First-principles data

Calculations on C₁₀H₁₀Cl₂CdN₆O₂ (space group P1̄, no. 2) ((001)-plane biaxial strain: +1.2%) with HSE06+D3 yield a longest distance from H to its first shell of neighbours of 1.084 Å.
Calculations on C₁₀H₁₈ (space group P2₁/c, no. 14) (P = 2 GPa) with HSE06+D3 yield a longest distance from H to its first shell of neighbours of 1.099 Å and a change in volume of -12.01 %.
With HSE06+D3, we obtain for C₈H₄N₂ (space group P2₁/c, no. 14) (P = 1 GPa) a longest distance from H to its first shell of neighbours of 1.081 Å and a change in volume of -6.977 %.
With HSE06+D3, we obtain for C₅H₁₁NO₅ (space group Cc, no. 9) (P = 2 GPa) a longest distance from H to its first shell of neighbours of 1.090 Å and a change in volume of -7.216 %.
Calculations on C12H9NOS2 (space group P21/c) with r²SCAN+D3(BJ) yield a longest distance from H to its first shell of neighbours of 1.091 Å.
Calculations on C₂₀H₁₀N₄O₂ (space group P1̄, no. 2) (P = 2 GPa) with r²SCAN+D3(BJ) yield a longest distance from H to its first shell of neighbours of 1.084 Å and a change in volume of -8.807 %.
With r²SCAN+D3(BJ), we obtain for C₁₈H₈B₂N₄O₄ (space group P1̄, no. 2) (P = 1 GPa) a longest distance from H to its first shell of neighbours of 1.082 Å and a change in volume of -6.743 %.
Calculations on C₆H₁₈SSi₂ (space group C2/c, no. 15) (P = 4 GPa) with HSE06+D3 yield a longest distance from H to its first shell of neighbours of 1.089 Å and a change in volume of -20.28 %.